PET-MAD-S 1.6 (machine-learned potential) predicts that Ag<sub>2</sub>Al<sub>2</sub>Cu<sub>3</sub> [C2/m, no. 12] has a bulk modulus of 115 GPa. DFT-PBEsol predicts that AlMo<sub>3</sub>TaZr<sub>3</sub> [R3, no. 146] has a bulk modulus of 161 GPa. DFT-PBEsol gives Al<sub>4</sub>In<sub>2</sub>N<sub>3</sub>Sb<sub>3</sub> [P3m1, no. 156] a bulk modulus of 69 GPa. DFT-PBEsol predicts that Ta2Mo3Ni [R-3m] has a bulk modulus of 245 GPa. hybrid DFT (HSE06) gives AlBInP<sub>3</sub> [P3m1, no. 156] a bulk modulus of 91 GPa. DFT-PBEsol predicts that CoNiO<sub>2</sub>Te<sub>2</sub> [P4mm, no. 99] has a bulk modulus of 104 GPa. MACE-MPA-0 (machine-learned potential) predicts that CaMg<sub>3</sub>Se<sub>4</sub> [Cm, no. 8] has a bulk modulus of 42 GPa. DFT-PBEsol predicts that LaPd<sub>2</sub>Sb [R-3m, no. 166] has a bulk modulus of 89 GPa. DFT-PBEsol gives Sc3In3TiSe8 [R-3m] a bulk modulus of 40 GPa. MACE-MPA-0 (machine-learned potential) gives Al<sub>5</sub>Co<sub>4</sub>Pt [P4/mmm, no. 123] a bulk modulus of 192 GPa. DFT (LDA) gives Bi<sub>2</sub>In<sub>4</sub>PSb [I-4, no. 82] a bulk modulus of 48 GPa. DFT-PBEsol gives AlCuNb [P4/nmm, no. 129] a bulk modulus of 139 GPa. PET-OMat-S (machine-learned potential) predicts that CoGa<sub>2</sub>Rh<sub>3</sub> [P-3m1, no. 164] has a bulk modulus of 184 GPa. DFT-PBEsol gives InGa5N4As2 [P1] a bulk modulus of 122 GPa. DFT-PBEsol predicts that CsCaP [P4/nmm] has a bulk modulus of 24 GPa. PET-OMAD-S (machine-learned potential) predicts that InSc<sub>2</sub>Zr [P4/mmm, no. 123] (remark: doubtful: it relaxed to a cell whose proportions differ from the given one's by over 8%) has a bulk modulus of 66 GPa.